DFT results

At the PET-OMat-S (machine-learned potential) level, monoclinic Mg3ZnLa4Sn4 in C2/m shows an E_form of -0.60 eV per atom.

At the r2SCAN+rVV10 level, a neutral Pd-on-Te antisite in PdGeTe in P213 (24-atom cell) shows a density of states N(E) averaged over approximately E_F ± 0.4 eV of 0.369 states/eV per atom.

According to SCAN+rVV10, a neutral Y-site vacancy in tetragonal Sr3Mg4Y in P4/mmm (32-atom cell, from the pure elements) (remark: doubtful: it includes the strain energy of another functional's geometry) has an E_f of 1.55 eV.

According to SevenNet-l3i5 (machine-learned potential), tetragonal CuHfP2 in P4/nmm has a bulk elastic modulus of 162 GPa.

According to DFT (r2SCAN), the rhombohedral ScZrPSe(11-20) surface in R3m (3.7 Å film) has an E_vac − E_F of 3.94 eV.

At the DFT (PBEsol) level, a neutral Nb-on-W antisite in orthorhombic ordered NbW0.5Mo1.5 in Cmmm (36-atom cell) shows a density of states N(E) averaged over approximately E_F ± 0.4 eV of 0.548 states/eV per atom.

At the r2SCAN+D3(BJ)-ATM level, orthorhombic SrMo15 in Cmmm (middle pair) (remark: doubtful) shows a pair binding energy (negative = bound) of 0.109 eV.

At the mBEEF level, neutral interstitial H in hexagonal Ti2PBi in P6_3/mmc (32-atom cell, from the pure elements) (remark: doubtful: it includes the strain energy of another functional's geometry) shows an E_f of 0.88 eV.

According to WC, a neutral Mg-on-Au antisite in MgScAu2 in Fm-3m (64-atom cell, from the pure elements) (remark: doubtful: it includes the strain energy of another functional's geometry) has an E_f of 1.32 eV.

At the PBEsol+DMFT level, the monoclinic LiMnF4(0 1 0) surface in P2_1/c (11.6 Å film) shows a theoretical band gap of 3.23 eV.

According to optPBE-vdW, a Sb-on-Zn substitution (next to 3 S and 1 Te) in rhombohedral Zn4SSeTe2 in R3m (1 in 16) has a net magnetic moment of the simulation cell (spin only) of 0.928 Bohr magnetons and a largest local spin magnetic moment μ_spin of 0.243 Bohr magnetons.

According to rev-vdW-DF2, monoclinic In2GaS4 in P2_1/m has an E_form of -0.63 eV per atom.

According to DFT (r2SCAN), a Ni-on-Pd substitution (site 1 of 2) in tetragonal La8PtPd5 in I-4 (1 in 10) has an a of 9.126 Å, a c of 9.232 Å, an average of the 4 shortest interatomic distances from the doping site of 2.818 Å and a relative change in volume per atom of -0.810 %.

At the DFT (r2SCAN) level, the tetragonal Ti4Ag3(1 1 0) surface in I4/mmm (8.1 Å film) shows an E_vac − E_F of 3.92 eV.

At the hybrid DFT (HSE06) level, Sn substituting for Mg (site 2 of 3) in Mg7In in P-6m2 (1.59% Sn) shows a density of states N(E) averaged over approximately E_F ± 0.4 eV of 0.357 states/eV per atom.

At the hybrid DFT (HSE06) level, a Si-on-S substitution (site 6 of 8) in trigonal ZnS (zinc(II) sulfide) in P3m1 (1 in 24) (remark: doubtful: it includes the strain energy of another functional's geometry) shows a ΔE_sub of 5.03 eV.

At the DFT (LDA) level, Ca2TaPt3Si4 in P-4m2 shows a density of states N(E) averaged over approximately E_F ± 0.4 eV of 0.412 states/eV per atom.

At the SevenNet-0 (machine-learned potential) level, Ag substituting for Au in Zr2AuAl2 in P4/mbm (1 in 8) shows a ΔE_sub of 0.89 eV.

At the MACE-MPA-0+D3(BJ) (machine-learned potential) level, monoclinic ordered In0.5Ga0.5S in C2/m shows a Hill shear modulus of 23.78 GPa, a polycrystalline Young's modulus (Hill) of 57.77 GPa, a highest Gamma-point phonon wavenumber of the calculated cell of 327.2 cm-1, an enthalpy of mixing ΔH_mix from the R-3m end members GaS and InS of 16.70 meV atom⁻¹ and a ν_VRH of 0.215.

According to DFT (PBEsol), an Au-on-Ir substitution (site 1 of 4) in tetragonal Ti2Ir9Co in P4/mmm (1 in 36) (remark: not the ground state) has a density of states N(E) averaged over approximately E_F ± 0.4 eV of 0.854 states/eV per atom, an electron spin polarization in an energy window around E_F of -0.71 %, a net magnetic moment of the simulation cell (spin only) of 7.913 Bohr magnetons and a largest local spin magnetic moment μ_spin of 1.435 Bohr magnetons.

According to GW (G₀W₀@PBE), rhombohedral Sn2PtS6 in R-3 has a theoretical minimum direct band gap of 2.693 eV.

At the MN15-L level, a Si-on-Ge substitution (site 3 of 3) in tetragonal Sr2Zn3InGe4 in P-4m2 (25% Si) shows a density of states N(E) averaged over approximately E_F ± 0.4 eV of 0.212 states/eV per atom.

At the r2SCAN+D3(BJ) level, monoclinic SnIr2O6 in C2/m shows a density of states N(E) averaged over approximately E_F ± 0.4 eV of 0.551 states/eV per atom.

At the r2SCAN0 level, orthorhombic Hg2ZnO3 in Cmc2_1 shows a theoretical largest gap near E_F of 0.878 eV and a theoretical energy gap between occupied and unoccupied states of 0.878 eV.

At the DFT (PBEsol) level, a (001) surface slab of ScVSb (about 13 Å thick (on the ordered crystal's own axes)) shows an E_vac − E_F of 3.83 eV.

At the optPBE-vdW level, a neutral Sr interstitial in SrIr2Zn in R-3m (32-atom cell) shows a density of states N(E) averaged over approximately E_F ± 0.4 eV of 0.697 states/eV per atom.

At the hybrid DFT (HSE06) level, an O-on-N substitution in cubic WN (tungsten mononitride) in Pm-3m (1 in 12) shows a ΔE_sub of -2.11 eV.

According to WC, a neutral Al-site vacancy in orthorhombic ordered In0.75Al0.25N in Pmm2 (32-atom cell) has a net magnetic moment of the simulation cell (spin only) of 3 Bohr magnetons and a largest local spin magnetic moment μ_spin of 0.637 Bohr magnetons.

According to PBEsol+DMFT, orthorhombic GdTiO3 in Pnma has a maximum long-time d-shell magnetic moment in the paramagnetic phase of 0.665 Bohr magnetons, a largest equal-time local magnetic moment of any d shell of 1.349 Bohr magnetons and a quasiparticle mass enhancement factor m*/m_b of 2.727.

According to r2SCAN-L, CaNbIr2Al in F222 has a theoretical band gap of 0.00 eV.

According to DFT (r2SCAN), the rhombohedral SnGe4Se2Te3(11-20) surface in R3m (6.2 Å film) (remark: doubtful: the cell's symmetry or starting geometry may have kept it from a lower structure) has an E_vac − E_VBM of 5.10 eV.

According to DFT (PBEsol), a Mn-on-Ni substitution (site 3 of 4) in monoclinic Ni4In3Bi3 in Pm (25% Mn) has an average of the 7 shortest interatomic distances from the doping site of 2.704 Å and a relative change in volume per atom of 2.401 %.